Calculated properties

When a surface Hf atom (bonded to 4 F and 4 O; 2.2 Å below the adsorbate-free surface's top heavy atom) beside intact adsorbed BuSH on fluorinated monoclinic HfO₂(1̄11) surface (18.3 F/nm²) (coverage 0.76 per nm²) is calculated with HSE06 ΔSCF on r2SCAN+rVV10 geometries (remark: its lab check passed, but had no case like this; the surface is metastable, as it has a lower form; its calibration, in a metal, may not carry over; a bond of the surface opens; less sure for a transition metal in a compound), the Hf 4f7/2 BE (vs. E_vac of the adsorbate-free surface, one-point calibration to experiment) is 24.88 eV.